Computed values

CsCdAlCl<sub>6</sub> [P312] / r²SCAN+rVV10 shifted to the HSE06 gap / onset of direct absorption at 1 per μm 6.07 eV / calculated onset above band gap 0.35 eV / onset of direct absorption at 10 per μm 6.43 eV / direct absorption at 589 nm 0.00 per μm / efficiency of an ideal solar cell 0.5 μm thick by direct absorption 0.0 %
Tl3DyAs2O6 [P-3m1] / r²SCAN shifted to the HSE06 gap (remark: 4f levels left out) / onset of direct absorption at 1 per μm 3.59 eV / calculated onset above band gap 0.10 eV / onset of direct absorption at 10 per μm 3.99 eV / direct absorption at 589 nm 0.00 per μm / efficiency of an ideal solar cell 0.5 μm thick by direct absorption 0.9 %